Simulation summary

Formula	Case	Theory	Remark	Result
Q³ α-cristobalite SiO₂(101) surface (4.9 SiOH nm⁻²)	band of the O-H stretch of weakly hydrogen-bonded OH bonded to Hf and Si (one mode per cell) at the reacting site after the step O-HfCl3* + tBuOH → O-HfCl2(OtBu)* + HCl (earlier: HfCl4 binds at O-H and loses Cl as HCl), slab model with a cell area of 1.6 nm²	PBEsol	not checked against measurements; the product may have lower forms; rough, from few k-points	infrared intensity per cell, sum of the two in-plane polarizations 440 km/mol
uncovered (0001) face of ruthenium	band of the W-F stretch of F bonded to Ru and W (the higher in wavenumber of 2 such; one mode per cell) at the reacting site before the step WF5* → WF4* + F* (earlier: WF6 dissociates at its bond to F), slab model with a cell area of 1.0 nm²	PBEsol	not checked against measurements	infrared band strength per cell for out-of-plane polarisation 0.0 km/mol
HfO₂(-111) (monoclinic, hydroxylated, terminal OH 2.3/nm², bridging OH 2.3/nm²)	band of the bend of OH bonded to two Hf (mixed with the bend of CH bonded to two C and Ru; the 2nd highest in wavenumber of 4 such; one mode per cell) at the reacting site after the step O-H* + RuCp2 → O-Ru(C5H5)* + CpH, slab model with a cell area of 1.3 nm²	PBEsol	not checked against measurements; the product may have lower forms	infrared band strength per cell for out-of-plane polarisation 15 km/mol
AlN(10-10) with 1 ML OH atop surface Al and 1 ML H atop surface N (one per site)	band of the bend of OH bonded to Al (mixed with the Al-O stretch of OH bonded to Al; 3 modes per cell) at the reacting site before the step O-H* + Hf(NMe2)4 → O-Hf(NMe2)3* + HNMe2, slab model with a cell area of 0.9 nm²	PBEsol	not checked against measurements; rough, from few k-points	infrared intensity per cell, sum of the two in-plane polarizations 330 km/mol